Calculated properties

w-AlN, vacancy-Si pair (V(N)–Si(Al)), ground-state structure at each charge state q; HSE06 (remark: its two charges lie on unlike sites or axes; not checked against measurements); transition level above the valence band top at a hydrostatic volume change of -1.5% (+1/0): 3.745 eV; transition level above the valence band top at a hydrostatic volume change of +1.5% (+1/0): 3.734 eV; transition level above the valence band top at -2% biaxial strain in the (001) plane (+1/0): 3.437 eV; transition level above the valence band top at +2% biaxial strain in the (001) plane (+1/0): 4.046 eV; transition level above the valence band top at -1% strain under uniaxial stress along [100] in the most favourable orientation (+1/0): 3.744 eV; transition level above the valence band top at +1% strain under uniaxial stress along [100] in the most favourable orientation (+1/0): 3.827 eV
zinc-blende SiGe (F-43m), interstitial C, an ordered alloy, in its lowest form at each charge; HSE06 (remark: not checked against measurements); transition level above the valence band top at a hydrostatic volume change of -1.5% (+1/0): 0.233 eV; transition level above the valence band top at a hydrostatic volume change of +1.5% (+1/0): 0.257 eV; transition level above the valence band top at -2% biaxial strain in the (001) plane in the most favourable orientation (+1/0): 0.085 eV; transition level above the valence band top at +2% biaxial strain in the (001) plane in the most favourable orientation (+1/0): 0.029 eV; transition level above the valence band top at -1% strain under uniaxial stress along [110] in the most favourable orientation (+1/0): 0.165 eV; transition level above the valence band top at +1% strain under uniaxial stress along [110] in the most favourable orientation (+1/0): 0.201 eV
cubic MgO (#225), magnesium divacancy (V(Mg)–V(Mg)), ground-state structure at each charge state q; HSE06 (remark: the pair may not be bound; the supercell may bias an open shell's anisotropy; not checked against measurements); transition level above the valence band top at a hydrostatic volume change of -1.5% (-2/-3): 2.084 eV; transition level above the valence band top at a hydrostatic volume change of +1.5% (-2/-3): 1.969 eV; transition level above the valence band top at -2% biaxial strain in the (001) plane in the most favourable orientation (-2/-3): 2.045 eV; transition level above the valence band top at +2% biaxial strain in the (001) plane in the most favourable orientation (-2/-3): 1.889 eV; transition level above the valence band top at -1% strain under uniaxial stress along [110] in the most favourable orientation (-2/-3): 2.041 eV; transition level above the valence band top at +1% strain under uniaxial stress along [110] in the most favourable orientation (-2/-3): 1.976 eV
wurtzite ZnO (P63mc), Al on Zn's site next to a vacancy of Zn, in its lowest form at each charge; HSE06 (remark: not checked against measurements); transition level above the valence band top at a hydrostatic volume change of -1.5% (0/-1): 0.809 eV; transition level above the valence band top at a hydrostatic volume change of +1.5% (0/-1): 0.860 eV; transition level above the valence band top at -2% biaxial strain in the (001) plane (0/-1): 0.803 eV; transition level above the valence band top at +2% biaxial strain in the (001) plane (0/-1): 0.862 eV; transition level above the valence band top at -1% strain under uniaxial stress along [100] in the most favourable orientation (0/-1): 0.818 eV; transition level above the valence band top at +1% strain under uniaxial stress along [100] in the most favourable orientation (0/-1): 0.825 eV
monoclinic ZnGaInO4 (#10), vacancy-Si pair (V(In)–Si(Ga)), no cation disorder, lowest-energy defect geometry at each charge; HSE06 (remark: the supercell may bias an open shell's anisotropy; not checked against measurements); transition level above the valence band top at a hydrostatic volume change of -1.5% (-1/-2): 1.238 eV; transition level above the valence band top at a hydrostatic volume change of +1.5% (-1/-2): 1.274 eV; transition level above the valence band top at -2% biaxial strain in the (001) plane (-1/-2): 1.326 eV; transition level above the valence band top at +2% biaxial strain in the (001) plane (-1/-2): 1.165 eV; transition level above the valence band top at -1% strain under uniaxial stress along [100] (-1/-2): 1.275 eV; transition level above the valence band top at +1% strain under uniaxial stress along [100] (-1/-2): 1.233 eV
HfO2 (Pca21), Mg on Hf's site next to interstitial H, in its lowest form at each charge; HSE06 (remark: the pair may not be bound; not checked against measurements); transition level above the valence band top at a hydrostatic volume change of -1.5% (-1/-3): 4.566 eV; transition level above the valence band top at a hydrostatic volume change of +1.5% (-1/-3): 4.471 eV; transition level above the valence band top at -2% biaxial strain in the (001) plane (-1/-3): 4.531 eV; transition level above the valence band top at +2% biaxial strain in the (001) plane (-1/-3): 4.471 eV; transition level above the valence band top at -1% strain under uniaxial stress along [100] (-1/-3): 4.495 eV; transition level above the valence band top at +1% strain under uniaxial stress along [100] (-1/-3): 4.532 eV
tetragonal HfSiO4 (#141), oxygen divacancy (V(O)–V(O)), ground-state structure at each charge state q; HSE06 (remark: the supercell may bias an open shell's anisotropy; not checked against measurements); transition level above the valence band top at a hydrostatic volume change of -1.5% (+2/+1): 3.326 eV; transition level above the valence band top at a hydrostatic volume change of +1.5% (+2/+1): 3.463 eV; transition level above the valence band top at +2% biaxial strain in the (001) plane (+2/+1): 3.480 eV; transition level above the valence band top at -1% strain under uniaxial stress along [100] in the most favourable orientation (+2/+1): 3.405 eV; transition level above the valence band top at +1% strain under uniaxial stress along [100] in the most favourable orientation (+2/+1): 3.450 eV
cubic BN, Zn substituting for B, ground-state structure at each charge state q; HSE06 (remark: not checked against measurements); transition level above the valence band top at a hydrostatic volume change of -1.5% (+1/0): 0.078 eV; transition level above the valence band top at a hydrostatic volume change of +1.5% (+1/0): 0.075 eV; transition level above the valence band top at -2% biaxial strain in the (001) plane in the most favourable orientation (+1/0): 0.049 eV; transition level above the valence band top at -1% strain under uniaxial stress along [110] in the most favourable orientation (+1/0): 0.014 eV; transition level above the valence band top at +1% strain under uniaxial stress along [110] in the most favourable orientation (+1/0): 0.058 eV
β-Si3N4, H-P pair (H(i)–P(Si)), ground-state structure at each charge state q; HSE06 (remark: not checked against measurements); transition level above the valence band top at a hydrostatic volume change of -1.5% (0/-2): 4.369 eV; transition level above the valence band top at a hydrostatic volume change of +1.5% (0/-2): 4.266 eV; transition level above the valence band top at -2% biaxial strain in the (001) plane (0/-2): 4.243 eV; transition level above the valence band top at +2% biaxial strain in the (001) plane (0/-2): 4.370 eV; transition level above the valence band top at -1% strain under uniaxial stress along [100] in the most favourable orientation (0/-2): 4.290 eV; transition level above the valence band top at +1% strain under uniaxial stress along [100] in the most favourable orientation (0/-2): 4.316 eV
beta-Ga2O3 (#12), N-C pair (N(O)–C(O)), ground-state structure at each charge state q; HSE06 (remark: not checked against measurements); transition level above the valence band top at a hydrostatic volume change of -1.5% (+3/+1): 2.389 eV; transition level above the valence band top at a hydrostatic volume change of +1.5% (+3/+1): 2.463 eV; transition level above the valence band top at -2% biaxial strain in the (001) plane (+3/+1): 2.415 eV; transition level above the valence band top at +2% biaxial strain in the (001) plane (+3/+1): 2.348 eV; transition level above the valence band top at -1% strain under uniaxial stress along [100] (+3/+1): 2.436 eV; transition level above the valence band top at +1% strain under uniaxial stress along [100] (+3/+1): 2.415 eV
zinc-blende AlAs, H interstitial, ground-state structure at each charge state q; HSE06 (remark: not checked against measurements); transition level above the valence band top at a hydrostatic volume change of -1.5% (+1/-1): 1.003 eV; transition level above the valence band top at a hydrostatic volume change of +1.5% (+1/-1): 1.078 eV; transition level above the valence band top at +2% biaxial strain in the (001) plane in the most favourable orientation (+1/-1): 0.966 eV; transition level above the valence band top at -1% strain under uniaxial stress along [110] in the most favourable orientation (+1/-1): 0.959 eV; transition level above the valence band top at +1% strain under uniaxial stress along [110] in the most favourable orientation (+1/-1): 1.023 eV
wurtzite GaN (#186), Sr substituting for Ga, ground-state structure at each charge state q; HSE06 (remark: not checked against measurements); transition level above the valence band top at a hydrostatic volume change of -1.5% (+1/0): 0.252 eV; transition level above the valence band top at a hydrostatic volume change of +1.5% (+1/0): 0.280 eV; transition level above the valence band top at -2% biaxial strain in the (001) plane (+1/0): 0.197 eV; transition level above the valence band top at +2% biaxial strain in the (001) plane (+1/0): 0.192 eV; transition level above the valence band top at -1% strain under uniaxial stress along [100] in the most favourable orientation (+1/0): 0.210 eV; transition level above the valence band top at +1% strain under uniaxial stress along [100] in the most favourable orientation (+1/0): 0.238 eV
quartz (SiO2) (#154), vacancy-P pair (V(O)–P(Si)), ground-state structure at each charge state q; HSE06 (remark: the supercell may bias an open shell's anisotropy; depends on the cell's size; not checked against measurements); transition level above the valence band top at a hydrostatic volume change of -1.5% (0/-1): 6.063 eV; transition level above the valence band top at a hydrostatic volume change of +1.5% (0/-1): 6.085 eV; transition level above the valence band top at -2% biaxial strain in the (001) plane (0/-1): 6.296 eV; transition level above the valence band top at -1% strain under uniaxial stress along [100] in the most favourable orientation (0/-1): 6.095 eV; transition level above the valence band top at +1% strain under uniaxial stress along [100] in the most favourable orientation (0/-1): 5.981 eV
alpha-Al2O3 (#167), Mo substituting for Al, ground-state structure at each charge state q; HSE06 (remark: the supercell may bias an open shell's anisotropy; not checked against measurements); transition level above the valence band top at a hydrostatic volume change of -1.5% (+1/0): 3.483 eV; transition level above the valence band top at a hydrostatic volume change of +1.5% (+1/0): 3.429 eV; transition level above the valence band top at -2% biaxial strain in the (001) plane (+1/0): 3.480 eV; transition level above the valence band top at +2% biaxial strain in the (001) plane (+1/0): 3.211 eV; transition level above the valence band top at -1% strain under uniaxial stress along [100] (+1/0): 3.463 eV; transition level above the valence band top at +1% strain under uniaxial stress along [100] (+1/0): 3.423 eV
zinc-blende InP (F-43m), P on In's site, in its lowest form at each charge; HSE06; transition level above the valence band top at a hydrostatic volume change of -1.5% (+2/+1): 1.007 eV; transition level above the valence band top at a hydrostatic volume change of +1.5% (+2/+1): 0.973 eV; transition level above the valence band top at -2% biaxial strain in the (001) plane in the most favourable orientation (+2/+1): 0.924 eV; transition level above the valence band top at +2% biaxial strain in the (001) plane in the most favourable orientation (+2/+1): 0.833 eV; transition level above the valence band top at -1% strain under uniaxial stress along [110] in the most favourable orientation (+2/+1): 0.917 eV; transition level above the valence band top at +1% strain under uniaxial stress along [110] in the most favourable orientation (+2/+1): 0.922 eV
cubic C (#227), N interstitial, ground-state structure at each charge state q; HSE06; transition level above the valence band top at a hydrostatic volume change of -1.5% (+1/0): 0.709 eV; transition level above the valence band top at a hydrostatic volume change of +1.5% (+1/0): 0.704 eV; transition level above the valence band top at -2% biaxial strain in the (001) plane in the most favourable orientation (+1/0): 0.483 eV; transition level above the valence band top at +2% biaxial strain in the (001) plane in the most favourable orientation (+1/0): 0.588 eV; transition level above the valence band top at -1% strain under uniaxial stress along [110] in the most favourable orientation (+1/0): 0.639 eV; transition level above the valence band top at +1% strain under uniaxial stress along [110] in the most favourable orientation (+1/0): 0.674 eV
monoclinic ZrHfO4 (#7), vacancy-F pair (V(O)–F(O)), ordered alloy, lowest-energy configuration for each charge state; HSE06 (remark: the supercell may bias an open shell's anisotropy; its two charges lie on unlike sites or axes; not checked against measurements); transition level above the valence band top at a hydrostatic volume change of -1.5% (0/-3): 5.158 eV; transition level above the valence band top at a hydrostatic volume change of +1.5% (0/-3): 5.068 eV; transition level above the valence band top at -2% biaxial strain in the (001) plane (0/-3): 5.104 eV; transition level above the valence band top at +2% biaxial strain in the (001) plane (0/-3): 5.107 eV; transition level above the valence band top at -1% strain under uniaxial stress along [100] (0/-3): 5.077 eV; transition level above the valence band top at +1% strain under uniaxial stress along [100] (0/-3): 5.140 eV
Si-I, Ga-Ga pair (Ga(Si)–Ga(Si)), ground-state structure at each charge state q; HSE06 (remark: the pair may not be bound); transition level above the valence band top at a hydrostatic volume change of -1.5% (-1/-2): 0.903 eV; transition level above the valence band top at a hydrostatic volume change of +1.5% (-1/-2): 0.920 eV; transition level above the valence band top at -2% biaxial strain in the (001) plane in the most favourable orientation (-1/-2): 0.826 eV; transition level above the valence band top at +2% biaxial strain in the (001) plane in the most favourable orientation (-1/-2): 0.773 eV; transition level above the valence band top at -1% strain under uniaxial stress along [110] in the most favourable orientation (-1/-2): 0.864 eV; transition level above the valence band top at +1% strain under uniaxial stress along [110] in the most favourable orientation (-1/-2): 0.898 eV
A-La2O3, Cu substituting for La, ground-state structure at each charge state q; HSE06 (remark: the supercell may bias an open shell's anisotropy; not checked against measurements); transition level above the valence band top at a hydrostatic volume change of -1.5% (0/-1): 1.524 eV; transition level above the valence band top at a hydrostatic volume change of +1.5% (0/-1): 1.513 eV; transition level above the valence band top at +2% biaxial strain in the (001) plane (0/-1): 1.444 eV; transition level above the valence band top at -1% strain under uniaxial stress along [100] in the most favourable orientation (0/-1): 1.481 eV; transition level above the valence band top at +1% strain under uniaxial stress along [100] in the most favourable orientation (0/-1): 1.491 eV
zinc-blende GaP (F-43m), P on Ga's site, in its lowest form at each charge; HSE06 (remark: not checked against measurements); transition level above the valence band top at a hydrostatic volume change of -1.5% (+1/0): 1.206 eV; transition level above the valence band top at a hydrostatic volume change of +1.5% (+1/0): 1.233 eV; transition level above the valence band top at -2% biaxial strain in the (001) plane in the most favourable orientation (+1/0): 1.132 eV; transition level above the valence band top at +2% biaxial strain in the (001) plane in the most favourable orientation (+1/0): 1.114 eV; transition level above the valence band top at -1% strain under uniaxial stress along [110] in the most favourable orientation (+1/0): 1.155 eV; transition level above the valence band top at +1% strain under uniaxial stress along [110] in the most favourable orientation (+1/0): 1.195 eV
m-ZrO2, O-H pair (O(i)–H(i)), ground-state structure at each charge state q; HSE06 (remark: not checked against measurements); transition level above the valence band top at a hydrostatic volume change of -1.5% (+1/-1): 2.114 eV; transition level above the valence band top at a hydrostatic volume change of +1.5% (+1/-1): 2.105 eV; transition level above the valence band top at -2% biaxial strain in the (001) plane (+1/-1): 2.119 eV; transition level above the valence band top at +2% biaxial strain in the (001) plane (+1/-1): 2.124 eV; transition level above the valence band top at -1% strain under uniaxial stress along [100] (+1/-1): 2.111 eV; transition level above the valence band top at +1% strain under uniaxial stress along [100] (+1/-1): 2.089 eV
c-In2O3, Re substituting for In, ground-state structure at each charge state q; HSE06 (remark: the supercell may bias an open shell's anisotropy; its two charges lie on unlike sites or axes; not checked against measurements); transition level above the valence band top at a hydrostatic volume change of -1.5% (+2/+1): 1.980 eV; transition level above the valence band top at a hydrostatic volume change of +1.5% (+2/+1): 2.017 eV; transition level above the valence band top at -2% biaxial strain in the (001) plane in the most favourable orientation (+2/+1): 1.955 eV; transition level above the valence band top at +2% biaxial strain in the (001) plane in the most favourable orientation (+2/+1): 2.019 eV; transition level above the valence band top at -1% strain under uniaxial stress along [110] in the most favourable orientation (+2/+1): 1.990 eV; transition level above the valence band top at +1% strain under uniaxial stress along [110] in the most favourable orientation (+2/+1): 2.003 eV
4H-SiC (#186), vacancy-B pair (V(C)–B(Si)), ground-state structure at each charge state q; HSE06 (remark: its two charges lie on unlike sites or axes; not checked against measurements); transition level above the valence band top at a hydrostatic volume change of -1.5% (+1/0): 2.185 eV; transition level above the valence band top at a hydrostatic volume change of +1.5% (+1/0): 2.182 eV; transition level above the valence band top at -2% biaxial strain in the (001) plane (+1/0): 2.256 eV; transition level above the valence band top at +2% biaxial strain in the (001) plane (+1/0): 1.928 eV; transition level above the valence band top at -1% strain under uniaxial stress along [100] in the most favourable orientation (+1/0): 2.028 eV; transition level above the valence band top at +1% strain under uniaxial stress along [100] in the most favourable orientation (+1/0): 2.056 eV
anatase TiO2, Sn substituting for Ti, ground-state structure at each charge state q; HSE06 (remark: the supercell may bias an open shell's anisotropy; not checked against measurements); transition level above the valence band top at a hydrostatic volume change of -1.5% (+1/0): 0.575 eV; transition level above the valence band top at -2% biaxial strain in the (001) plane (+1/0): 0.581 eV; transition level above the valence band top at -1% strain under uniaxial stress along [100] in the most favourable orientation (+1/0): 0.629 eV